| formula | theory | remark | formation energy relative to CH4(g) and H2(g) [eV] |
|---|---|---|---|
| cyclo[CH2CH2CHCHCH]* on Si-terminated Mo3Si(110) | rev-vdW-DF2 | this method missed its lab check | 4.31 |